First-principles data

crystal	system	method	shortest distance from the molecule's C to the surface's W [Å]	height of the precursor's Mo above the undisturbed layer's top heavy atom [Å]	net Bader charge of the adsorbed molecule [e]
bare W(110) slab	bis(ethylbenzene)molybdenum adsorbed on a full inhibitor layer of butanethiol (bound by BuSH → C4H9* + S* + ½ H2; 2.7 per nm²), less one molecule per cell,, 1.48 nm² surface unit cell	r2SCAN+rVV10	3.47	1.2	0.17